Simulation summary

compound, space group, method, mean atomic volume [Å³ per atom]
YSc2S3, P-3m1, r²SCAN, 18.8
Bi2S2Te, No. 12, PET-OMat-S+D3(BJ) (machine-learned potential), 28.0
AlAg2Pd2, No. 139, r2SCAN+SOC, 15.5
Y3NiIn3Sn2, P-62m, r²SCAN, 23.8